Crystal & Space group & System & Theory & Remark & Result \\
\hline
Cs2ZnSi & Cmcm & neutral Cs vacancy, 32-atom cell & r2SCAN & doubtful: the moment doesn't fit the electron count, so bands are partly filled on this k-mesh & net magnetic moment of the simulation cell (spin only) 0.780 μB; largest atomic spin magnetic moment 0.070 μB \\
InGaAlAs3(11-20) & P3m1, no. 156 & 10.3 Å film & LDA & doubtful: it includes the strain energy of another functional's geometry & specific surface energy 0.73 J/m2 \\
TaSn2Se6 & C2/m, no. 12 & - & rVV10 & - & mean density of states in a window of roughly ±0.2 eV centred on E_F 0.269 states/eV per atom; modulus of rigidity (Hill average) 15.44 GPa; VRH Young's modulus 40.03 GPa; Hill-averaged Poisson ratio 0.297 \\
HoCu2In & Fm-3m & (110) surface, 9.2 Å film & PBEsol & - & work function φ 3.34 eV \\
MgSc2Pd3(110) & P4/mmm, no. 123 & 9.3 Å film & optB88-vdW & - & work function φ 3.99 eV \\
CaMgSn2O6 & R3, no. 146 & - & rigid-ion Morse (force field) & - & polycrystalline transverse sound velocity 3.512 km s⁻¹; elastic Debye temperature θ_D 504.4 K \\
K3VO8 & I-42m, no. 121 & vanadium-site W, 1 in 4 & HSE06 & - & calculated electronic gap between occupied and empty levels 0.980 eV; net magnetic moment of the simulation cell (spin only) 1 μB; largest atomic spin magnetic moment 0.913 μB \\
SrZnOTe(11-20) & P63mc, no. 186 & 4.2 Å film & PBEsol & - & ionization potential (IP) 4.95 eV \\
La2Cu3Ga & Fmmm, no. 69 & Cu-site Pd (site 2 of 2), 16.7% Pd & r2SCAN & - & mean density of states in a window of roughly ±0.4 eV centred on E_F 0.734 states/eV per atom \\
In3GaAl3P7 & Cm, no. 8 & neutral P vacancy (site 1 of 7), 42-atom cell & PBEsol & doubtful: the moment doesn't fit the electron count, so bands are partly filled on this k-mesh & net magnetic moment of the simulation cell (spin only) 0.875 μB; largest atomic spin magnetic moment 0.072 μB \\
SrAu2Ag2(100) & I4/mmm, no. 139 & 8.3 Å film & vdW-DF3-opt2 & doubtful: it includes the strain energy of another functional's geometry & specific surface energy 0.99 J/m2 \\
MgPt3Ga3(0001) & R-3, no. 148 & 11.5 Å film & PET-OMAD-S (machine-learned potential) & - & specific surface energy 1.09 J/m2 \\